DFT results

We ran PET-OMAD, harmonic (on a structure that the potential relaxed and DFT didn't) on BaIn2Te4 [I-4] (element: Ba) and found that its MLIP-predicted lowest ω_opt(Γ) (< 0 if imaginary) is 37 1/cm, its ω_max(Γ) (MLIP, no LO-TO splitting) is 172 1/cm, its lowest phonon frequency at cell-doubling wavevectors from a machine-learning potential (negative if imaginary) is 17 1/cm, its MLIP minimum phonon frequency ω_min (negative if imaginary, otherwise 0) is 0 1/cm, its maximum phonon frequency (machine-learning potential) is 181 1/cm and its average vibrational frequency calculated with a machine-learned force field is 91 1/cm. When RbPtTl4Te2 [P4/mmm] (element: Rb) is calculated with PET-MAD, harmonic (on a structure that the potential relaxed and DFT didn't), the MLIP-predicted lowest ω_opt(Γ) (< 0 if imaginary) is 26 1/cm, the ω_max(Γ) (MLIP, no LO-TO splitting) is 128 1/cm, the lowest phonon frequency at cell-doubling wavevectors from a machine-learning potential (negative if imaginary) is 9 1/cm, the MLIP minimum phonon frequency ω_min (negative if imaginary, otherwise 0) is 0 1/cm, the maximum phonon frequency (machine-learning potential) is 128 1/cm and the average vibrational frequency calculated with a machine-learned force field is 68 1/cm. When AgBe2InTe4 [I-4] is calculated with PET-OMAD, harmonic (on a structure that the potential relaxed and DFT didn't), the MLIP-predicted lowest ω_opt(Γ) (< 0 if imaginary) is 51 1/cm, the ω_max(Γ) (MLIP, no LO-TO splitting) is 463 1/cm, the lowest phonon frequency at cell-doubling wavevectors from a machine-learning potential (negative if imaginary) is 38 1/cm, the MLIP minimum phonon frequency ω_min (negative if imaginary, otherwise 0) is 0 1/cm, the maximum phonon frequency (machine-learning potential) is 470 1/cm and the average vibrational frequency calculated with a machine-learned force field is 187 1/cm. When K2Hg6S7 [P-421m] (element: K) is calculated with a learned potential, harmonic, on a structure that the potential relaxed and DFT didn't, the MLIP-predicted lowest ω_opt(Γ) (< 0 if imaginary) is 14 1/cm, the ω_max(Γ) (MLIP, no LO-TO splitting) is 370 1/cm, the lowest phonon frequency at cell-doubling wavevectors from a machine-learning potential (negative if imaginary) is 15 1/cm, the MLIP minimum phonon frequency ω_min (negative if imaginary, otherwise 0) is 0 1/cm, the maximum phonon frequency (machine-learning potential) is 374 1/cm and the average vibrational frequency calculated with a machine-learned force field is 147 1/cm. When Sc3Mg2In [P-3m1] (element: Mg) is calculated with a learned potential, harmonic, on a structure that the potential relaxed and DFT didn't, the MLIP-predicted lowest ω_opt(Γ) (< 0 if imaginary) is 98 1/cm, the ω_max(Γ) (MLIP, no LO-TO splitting) is 268 1/cm, the lowest phonon frequency at cell-doubling wavevectors from a machine-learning potential (negative if imaginary) is 52 1/cm, the MLIP minimum phonon frequency ω_min (negative if imaginary, otherwise 0) is 0 1/cm, the maximum phonon frequency (machine-learning potential) is 286 1/cm and the average vibrational frequency calculated with a machine-learned force field is 174 1/cm. We ran PET-MAD, harmonic, on a structure that the potential relaxed and DFT didn't on NaAg2As2 [I4/mmm] (element: Na) and found that its MLIP-predicted lowest ω_opt(Γ) (< 0 if imaginary) is 17 1/cm, its ω_max(Γ) (MLIP, no LO-TO splitting) is 263 1/cm, its lowest phonon frequency at cell-doubling wavevectors from a machine-learning potential (negative if imaginary) is 22 1/cm, its MLIP minimum phonon frequency ω_min (negative if imaginary, otherwise 0) is 0 1/cm, its maximum phonon frequency (machine-learning potential) is 263 1/cm and its average vibrational frequency calculated with a machine-learned force field is 110 1/cm. When potassium dicyanamide [Cmcm] is calculated with a learned potential, harmonic, on a structure that the potential relaxed and DFT didn't, the MLIP-predicted lowest ω_opt(Γ) (< 0 if imaginary) is 44 1/cm, the ω_max(Γ) (MLIP, no LO-TO splitting) is 1615 1/cm, the lowest phonon frequency at cell-doubling wavevectors from a machine-learning potential (negative if imaginary) is 10 1/cm, the MLIP minimum phonon frequency ω_min (negative if imaginary, otherwise 0) is -23 1/cm and the maximum phonon frequency (machine-learning potential) is 1615 1/cm. We ran PET-OMAD, harmonic (on a structure that the potential relaxed and DFT didn't) on CsInSnTe4 [C2] (element: In) and found that its MLIP-predicted lowest ω_opt(Γ) (< 0 if imaginary) is 16 1/cm, its ω_max(Γ) (MLIP, no LO-TO splitting) is 202 1/cm, its lowest phonon frequency at cell-doubling wavevectors from a machine-learning potential (negative if imaginary) is -9 1/cm, its MLIP minimum phonon frequency ω_min (negative if imaginary, otherwise 0) is -9 1/cm and its maximum phonon frequency (machine-learning potential) is 204 1/cm. When SrCa2Hg [Cmcm] is calculated with a learned potential, harmonic, on a structure that the potential relaxed and DFT didn't, the MLIP-predicted lowest ω_opt(Γ) (< 0 if imaginary) is 40 1/cm, the ω_max(Γ) (MLIP, no LO-TO splitting) is 165 1/cm, the lowest phonon frequency at cell-doubling wavevectors from a machine-learning potential (negative if imaginary) is 24 1/cm, the MLIP minimum phonon frequency ω_min (negative if imaginary, otherwise 0) is 0 1/cm, the maximum phonon frequency (machine-learning potential) is 165 1/cm and the average vibrational frequency calculated with a machine-learned force field is 96 1/cm.